With DFT-PBEsol, we obtain for Zn3CdAs4O14 (P1) (remark: doubtful: the cell and its end members may not have kept one structure) an energy of mixing from Zn2As2O7 and Cd2As2O7 in the P-1 structure of 3.327 meV/atom.
Calculations on ZnCd3As4O14 (P1) with DFT-HSE06 (remark: doubtful: it includes the strain energy of another functional's geometry) yield an energy of mixing from Zn2As2O7 and Cd2As2O7 in the P-1 structure of 2.538 meV/atom.